Q: What does PET-MAD-S 1.6 (machine-learned potential) give for CdPbSe4Sn2 (Imma, #74)?
A: The K_0 is 51 GPa.

Task: estimate the r2SCAN result for Ag6LaSi2 (P4/mmm, #123).
Answer: K_0 97 GPa

Task: estimate the PBEsol result for OsS4W3 (P-1, #2).
Answer: volume per atom 16 Å³/atom

Q: What does PET-OMat-S (machine-learned potential) give for CMoNb2 (Cmcm, #63) (remark: without LO-TO splitting)?
A: The top zone-centre optical mode is 463 1/cm.

Q: What does HSE06 give for GeCrF6 (R-3)?
A: The magnetic moment is 0.5 μ_B/atom.

Task: estimate the r2SCAN result for Al4CuO8Zn (F-43m, #216) (at 2 GPa).
Answer: volume per atom 9 Å³/atom

Q: What does PET-OMAD-S (machine-learned potential) give for Sc2Se5Sr2 (Ima2, #46)?
A: The softest optical mode frequency at q = 0 (negative if unstable) is 43.89 1/cm.

Q: What does optB88-vdW give for Ni3P2 (P-4m2, #115) (+3% uniaxial strain along [100])?
A: The density of states N(E) averaged over approximately E_F ± 0.2 eV is 0.748 states/eV per atom.

Q: What does PBEsol give for AsGa6P2Sb3 (P3m1, #156) (+2% biaxial strain in the (0001) plane, other dimensions held)?
A: The strain energy is 9.038 meV/atom and the mean biaxial stress (tension positive) is 2.776 GPa.

Q: What does EAM (force field) give for Ag7Au (C2/m, #12)?
A: The softest optical mode frequency at q = 0 (negative if unstable) is 53.28 1/cm.

Task: estimate the HSE06 result for AgCdS4Sb (C2, #5) (C2 order).
Answer: volume per atom 27 Å³/atom

Q: What does r2SCAN give for La2SbTe (Cmme, #67)?
A: The elastic Debye temperature θ_D is 222.8 K.